Simulation summary

With HSE06+D3, we obtain for BSeS (space group No. 2) (remark: doubtful) an electron effective mass m* of 2.01 mₑ.
Calculations on HfSnGe<sub>2</sub>O<sub>8</sub> (space group No. 65) with PBEsol yield an electron effective mass m* of 0.28 mₑ.
With HSE06+D3, we obtain for an ultrathin sheet of chromium disulfide (space group No. 160) (2 layers) an electron effective mass m* of 0.66 mₑ.
Calculations on an ultrathin sheet of GaAlSe<sub>3</sub> (space group No. 12) (1 layer) with GAM (remark: doubtful) yield an electron effective mass m* of 0.25 mₑ.
Calculations on PtPdS4 (space group C2/m) with rev-vdW-DF2 (remark: doubtful) yield an electron effective mass m* of 0.52 mₑ.
With mBJ, we obtain for CaZrNb2O8 (space group I-4m2) an electron effective mass m* of 0.97 mₑ.
Calculations on ThZr<sub>2</sub>O<sub>6</sub> (space group No. 12) with PBEsol yield an electron effective mass m* of 1.49 mₑ.
With r2SCAN, we obtain for lutetium tantalate (space group No. 88) (remark: doubtful) an electron effective mass m* of 2.05 mₑ.
With r2SCAN, we obtain for SnSiGe2Se8 (space group C2) (remark: doubtful) an electron effective mass m* of 0.38 mₑ.
Calculations on Nb<sub>2</sub>Mo<sub>2</sub>O<sub>11</sub> (space group No. 166) with HSE12 yield an electron effective mass m* of 0.67 mₑ.
Calculations on RaCd2P2 (space group P-3m1) with PBEsol yield an electron effective mass m* of 0.07 mₑ.
With MS0, we obtain for BaSrPBr (space group No. 160) an electron effective mass m* of 0.51 mₑ.
With LDA, we obtain for Al<sub>2</sub>AsN (space group No. 8) an electron effective mass m* of 0.20 mₑ.
Calculations on Al<sub>6</sub>AsSb<sub>5</sub> (space group No. 5) with HSE12 (remark: doubtful) yield an electron effective mass m* of 0.28 mₑ.
Calculations on Au<sub>3</sub>Al<sub>3</sub>SeS<sub>5</sub> (space group No. 8) with HISS (remark: doubtful) yield an electron effective mass m* of 0.30 mₑ.
With r2SCAN, we obtain for KTlCl<sub>2</sub> (space group No. 160) an electron effective mass m* of 1.28 mₑ.
With mBJ, we obtain for Ca<sub>6</sub>Si<sub>2</sub>SO (space group No. 12) an electron effective mass m* of 0.34 mₑ.
Calculations on At2BrCl5 (space group Cm) with SCAN+rVV10 (remark: doubtful) yield an electron effective mass m* of 0.91 mₑ.
Calculations on a sheet of Hf2ZrSn2S10 (space group Cm) (1 layer) with r2SCAN+D3(BJ) yield an electron effective mass m* of 0.62 mₑ.
Calculations on MgHg3S4 (space group P-43m) with r2SCAN yield an electron effective mass m* of 0.10 mₑ.
Calculations on Cs<sub>2</sub>KIrH<sub>6</sub> (space group No. 225) with LDA yield an electron effective mass m* of 0.77 mₑ.
Calculations on InGa<sub>3</sub>Se<sub>4</sub>Te<sub>4</sub> (space group No. 1) with HSEsol yield an electron effective mass m* of 0.25 mₑ.
With EV93, we obtain for Zn3TeSe2 (space group I212121) an electron effective mass m* of 0.10 mₑ.
Calculations on Al<sub>4</sub>P<sub>2</sub>BiAs (space group No. 82) with PBEsol yield an electron effective mass m* of 0.25 mₑ.